r2SCAN+rVV10 predicts that the point defect Cu_i (q = 0) in rhombohedral LaOF (24-atom simulation cell, with respect to the elemental phases) has an energy of formation of 4.39 eV.
PBEsol predicts that Ca3CoTiO6 (space group R-3c) has an enthalpy of formation of -2.69 eV per atom.
PBEsol gives the (100) surface of rutile SnO2 (space group P42/mnm) (7.2 Å film) an E_vac − E_VBM of 8.00 eV. As measured, SnO2 (P42/mnm) has an ionisation energy of 7.9 eV (valence band maximum relative to vacuum).
PBE gives the (001) surface of HfTa2C3 (space group Immm) (4.8 Å film) a mean distance to the closest neighbouring atom of 2.210 Å, a film thickness measured between the outermost atomic centers of 3.301 Å and a smallest interatomic separation of 2.149 Å.